Computed values

Crystal, Symmetry, System, experiment, Functional, Result
AlCu, P-6m2, "ε_biax = +2.4% in the (0001) plane, all other strains zero", -, SevenNet-l3i5 (machine-learned potential), wavenumber of the lowest-lying optical phonon at the Brillouin zone centre (negative if imaginary) 158.7 cm-1
GeGa2Te4, I-4m2, -, -, PET-MAD-S 1.6 (machine-learned potential), wavenumber of the lowest-lying optical phonon at the Brillouin zone centre (negative if imaginary) -105.8 cm-1
GdGa2AlO6, Cm, -, -, MACE-MPA-0 (machine-learned potential), wavenumber of the lowest-lying optical phonon at the Brillouin zone centre (negative if imaginary) 62.56 cm-1
B1 lanthanum phosphide, -, -2.4% (001) biaxial strain, -, PET-OMat-S (machine-learned potential), wavenumber of the lowest-lying optical phonon at the Brillouin zone centre (negative if imaginary) 100.4 cm-1
ordered CdS0.75Se0.25, P3m1, under an applied pressure of 4 GPa, -, PBE, wavenumber of the lowest-lying optical phonon at the Brillouin zone centre (negative if imaginary) 25.08 cm-1
MoAl3, I4/mmm, -, -, r²SCAN, wavenumber of the lowest-lying optical phonon at the Brillouin zone centre (negative if imaginary) 203.9 cm-1
Na2LiF3, P-3m1, +1% (0001) biaxial strain, -, PBEsol+D3(BJ), wavenumber of the lowest-lying optical phonon at the Brillouin zone centre (negative if imaginary) 153.6 cm-1
ordered Ge0.375Si0.625, Amm2, -, -, LDA, wavenumber of the lowest-lying optical phonon at the Brillouin zone centre (negative if imaginary) 77.10 cm-1
ordered LiTa0.5Nb0.5O3, R-3, +3% (0001) biaxial strain, -, PBE, wavenumber of the lowest-lying optical phonon at the Brillouin zone centre (negative if imaginary) -139.3 cm-1
LiMgAgSn, F-43m, -, -, PBEsol, wavenumber of the lowest-lying optical phonon at the Brillouin zone centre (negative if imaginary) 115.5 cm-1
ordered Sn0.2Si0.8C, P3m1, -, -, SevenNet-l3i5 (machine-learned potential), wavenumber of the lowest-lying optical phonon at the Brillouin zone centre (negative if imaginary) 96.60 cm-1
ZrN (zirconium nitride), P6_3/mmc, -, -, rev-vdW-DF2, wavenumber of the lowest-lying optical phonon at the Brillouin zone centre (negative if imaginary) 178.2 cm-1
HfTiS4, P-3m1, "+2% biaxial strain in the (0001) plane, other dimensions held", -, rev-vdW-DF2, wavenumber of the lowest-lying optical phonon at the Brillouin zone centre (negative if imaginary) -25.23 cm-1
Ta2O5 (tantala), Cmmm, under an applied pressure of 7.5 GPa, Ta2O5 (phase not stated) at ambient pressure: electronic permittivity 4.84 (from refractive index squared), PBEsol, wavenumber of the lowest-lying optical phonon at the Brillouin zone centre (negative if imaginary) -50.12 cm-1; ε∞ (isotropic average) 5.432
CdBi4Te7, P-3m1, -, -, GFN1-xTB (tight binding), wavenumber of the lowest-lying optical phonon at the Brillouin zone centre (negative if imaginary) 15.44 cm-1
tetragonal strontium stannate, I4/mcm, -, -, PBEsol, wavenumber of the lowest-lying optical phonon at the Brillouin zone centre (negative if imaginary) -84.77 cm-1; ε∞ (isotropic average) 4.420; mean long-wavelength refractive index 2.102
LuScAlN3, Imm2, -, -, PET-OMat-S+D3(BJ) (machine-learned potential), wavenumber of the lowest-lying optical phonon at the Brillouin zone centre (negative if imaginary) -161.2 cm-1
AuI, P42/ncm, -, -, r2SCAN+rVV10, wavenumber of the lowest-lying optical phonon at the Brillouin zone centre (negative if imaginary) 17.70 cm-1
GeC7, P-43m, -, -, PBE, wavenumber of the lowest-lying optical phonon at the Brillouin zone centre (negative if imaginary) 396.4 cm-1; ε∞ (isotropic average) 6.683; mean long-wavelength refractive index 2.585; extraordinary minus ordinary refractive index 0.000
TaSe2 (tantalum diselenide), -, "ultrathin sheet, uniaxial ΔL/L0 = -2% along the in-plane direction orthogonal to a shortest lattice vector", -, PBE, wavenumber of the lowest-lying optical phonon at the Brillouin zone centre (negative if imaginary) 132.0 cm-1
Ti2Sn3O10, P-42_1m, -, -, PBE, wavenumber of the lowest-lying optical phonon at the Brillouin zone centre (negative if imaginary) -129.9 cm-1
IrSn2, Fm-3m, at 1 GPa, -, PET-OMat-S (machine-learned potential), wavenumber of the lowest-lying optical phonon at the Brillouin zone centre (negative if imaginary) 138.2 cm-1
GaAlSe3, R32, -, -, LDA, wavenumber of the lowest-lying optical phonon at the Brillouin zone centre (negative if imaginary) 72.21 cm-1
In2GaP3, Imm2, -, -, PBE, wavenumber of the lowest-lying optical phonon at the Brillouin zone centre (negative if imaginary) 69.36 cm-1